Simulation summary

crystal, symmetry, case, theory, remark, lowest Γ-point phonon frequency excluding acoustic modes (imaginary reported as negative) [cm-1]
tetragonal BaTiO3, P4mm, +1.5% biaxial strain in the (100) plane, rigid-ion Morse (force field), doubtful, 187.2
AuCuSnSb (gold copper tin antimonide), P3m1, -, GGA-PBE, -, 69.46
BiInSe3 (bismuth indium selenide), -, sheet, GGA-PBE, -, 26.04
zirconium disulfide, -, "sheet, +1.5% uniaxial strain along the shortest lattice vector", DFT-LDA, -, 158.5
intermetallic Li2Ag, P6/mmm, -, PET-OMat-S (machine-learned potential), -, -95.79
Ti2NBr, P-6m2, "(0001) plane strained biaxially by +2%, remaining dimensions unchanged", GGA-PBE, -, 132.6
ordered Sn0.25Si0.75C, Amm2, -, GGA-PBEsol, -, 152.3
ordered Sn0.5Ge0.5, P6_3mc, -, GFN1-xTB (tight binding), -, 27.27
CsRbPb2Cl6, P4/mmm, -, PET-OMat-S+D3(BJ) (machine-learned potential), -, -29.85
ordered Ga1.5Al0.5NP, Cmm2, -, MACE-MPA-0 (machine-learned potential), -, 109.8
Hf2Nb2TiC5, I4mm, -, PET-OMat-S (machine-learned potential), -, 97.58
wurtzite gallium nitride, -, at p = 7.5 GPa, GGA-PBE, -, 135.3
ordered CeSn0.5Si0.5O4, I-4m2, "biaxial ε∥ = +2%, (110) plane", GGA-PBE, -, 70.25
intermetallic WNi2Al, Fm-3m, at p = 16 GPa, PET-OMAD-S (machine-learned potential), -, 170.3
CsCl-type ruthenium aluminide, -, -3% axial strain in the [001] direction, PET-OMAD-S (machine-learned potential), -, 317.5
lanthanum arsenate, I4_1/amd, at p = 8 GPa, PET-OMat-S+D3(BJ) (machine-learned potential), -, -60.01